Computed values

Task: estimate the DD-PBE0 + transition-state theory with r2SCAN prefactors result for oxygen vacancy in low-density amorphous InGaZnO₄ (5.53 g/cm³) (168-atom model no. 1) (remark: a learned potential made the glass; not checked against measurements).
Answer: lg(D / cm² s⁻¹) at 100 °C, Fermi level at E_C, with trapping at charge 0 -30.8, lg(D / cm² s⁻¹) at 200 °C, Fermi level at E_C, with trapping at charge 0 -24.3, lg(D / cm² s⁻¹) at 300 °C, Fermi level at E_C, with trapping at charge 0 -20.1 and lg(D / cm² s⁻¹) at 400 °C, Fermi level at E_C, with trapping at charge 0 -17.1

Task: estimate the r2SCAN + transition-state theory result for oxygen vacancy in amorphous mixed Ga–Zn oxide, metal ratio Ga:Zn = 5:1 (mean value over samples) (remark: a learned potential made the glass; not checked against measurements).
Answer: log10 of the defect diffusivity in cm²/s, charge +2, 100 °C -22.9, log10 of the defect diffusivity in cm²/s, charge +2, 200 °C -18.3, log10 of the defect diffusivity in cm²/s, charge +2, 300 °C -15.3 and log10 of the defect diffusivity in cm²/s, charge +2, 400 °C -13.3

Q: What does HISS + transition-state theory with r2SCAN prefactors give for an O vacancy in amorphous In-Zn oxide (In:Zn = 1:2) (156-atom sample no. 5) (remark: a learned potential made the glass; not checked against measurements)?
A: The lg(D / cm² s⁻¹) at 100 °C, Fermi level at E_C, with trapping at charge 0 is -20.6, the lg(D / cm² s⁻¹) at 200 °C, Fermi level at E_C, with trapping at charge 0 is -16.3, the lg(D / cm² s⁻¹) at 300 °C, Fermi level at E_C, with trapping at charge 0 is -13.5 and the lg(D / cm² s⁻¹) at 400 °C, Fermi level at E_C, with trapping at charge 0 is -11.6.

Q: What does HSE06 (relaxed in HSE06) + transition-state theory with r2SCAN prefactors give for oxygen vacancy (V_O) in amorphous indium gallium zinc oxide with In:Ga:Zn = 1:1:2 (mean value over samples) (remark: a learned potential made the glass; not checked against measurements)?
A: The log10 of the defect diffusivity in cm²/s, charge +2, 100 °C is -18.2, the log10 of the defect diffusivity in cm²/s, charge +2, 200 °C is -14.6, the log10 of the defect diffusivity in cm²/s, charge +2, 300 °C is -12.4 and the log10 of the defect diffusivity in cm²/s, charge +2, 400 °C is -10.8.

Task: estimate the HSE06 (relaxed in HSE06) + transition-state theory with r2SCAN prefactors result for amorphous indium gallium zinc oxide (In:Ga:Zn = 1:4:1 in atomic ratio) with interstitial hydrogen (mean value over samples) (remark: a learned potential made the glass; the activation energy is too high, to judge by measurements).
Answer: log10 of the defect diffusivity in cm²/s, charge +1, 100 °C -20.1, log10 of the defect diffusivity in cm²/s, charge +1, 200 °C -16.1, log10 of the defect diffusivity in cm²/s, charge +1, 300 °C -13.6 and log10 of the defect diffusivity in cm²/s, charge +1, 400 °C -11.8

Task: estimate the r2SCAN + transition-state theory result for amorphous indium gallium zinc oxide (In:Ga:Zn = 1:3:2 in atomic ratio) with interstitial hydrogen (168-atom model no. 1) (remark: a learned potential made the glass; the activation energy is too high, to judge by measurements).
Answer: log10 of the defect diffusivity in cm²/s, charge +1, 100 °C -19.5, log10 of the defect diffusivity in cm²/s, charge +1, 200 °C -15.6, log10 of the defect diffusivity in cm²/s, charge +1, 300 °C -13.1 and log10 of the defect diffusivity in cm²/s, charge +1, 400 °C -11.3